Simulation summary

[HSE06@PBE] WMoSe4 (Cm), atomically thin sheet, 1 layer: E_vac − E_CBM = 3.37 eV
[DFT-PBE] Al4PN3 (P-43m): volume per atom = 12.9 Å³ per atom
[DFT-PBE] B2 ScRu (Pm-3m), (110) surface, 11.3 Å film: mean density of states in a window of roughly ±0.2 eV centred on E_F = 0.863 states/eV per atom
[DFT-PBEsol] hexagonal lanthanum(III) chloride (P6_3/m), neutral missing Cl atom, 24-atom cell, La-rich: formation enthalpy = 0.55 eV
[DFT-r2SCAN] TaMoC2 (P-6m2): volume per atom = 10.9 Å³ per atom
[DFT-PBE] ScAlGaN3(0 1 0) slab (C2/c), 13.9 Å film: surface energy per unit area = 1.72 J/m²
[r2SCAN+rVV10] WMo2S3Se3 (Cm) (remark: doubtful): electron band mass = 0.55 m_e
[DFT-PBEsol] Bi8O8TeSe3 (C2/m) (remark: doubtful: the gap is so narrow that the bands may be inverted): electron band mass = 0.15 m_e
[GFN1-xTB (tight binding)] Si4Ge3C (P3m1): volume per atom = 20.0 Å³ per atom
[SevenNet-l3i5+D3(BJ) (machine-learned potential)] As2Se3 (C2/m), sheet, 1 layer: cleavage energy = 0.43 J/m²
[optB88-vdW] hafnium titanate (HfTiO4) (Pc), (0 1 0) surface plane, 10.5 Å film: theoretical bandgap = 3.18 eV; vs observed: HfTiO4 (orthorhombic, Pbcn): optical gap 3.42 eV (nanostructure, nanocrystalline sputtered film, allowed indirect transition, optical transmission)
[DFT-PBE] fluorite-type platinum dialuminide (Fm-3m): mean density of states in a window of roughly ±0.4 eV centred on E_F = 0.388 states/eV per atom
[MACE-MPA-0 (machine-learned potential)] Y2Lu2S3O3 (C2): maximum zone-centre vibrational frequency of the computational cell = 556.4 cm⁻¹
[DFT-PBEsol] AuGe2(3 1 1) slab (Fm-3m), 7.5 Å film: work function φ = 4.56 eV
[DFT (LDA)] Ta3Nb2(0 0 1) slab (C2/m), 10.3 Å film: mean density of states in a window of roughly ±0.2 eV centred on E_F = 1.223 states/eV per atom
[DFT-PBE] InTe (C2/m), (010) surface, 8.9 Å film: E_vac − E_CBM = 4.40 eV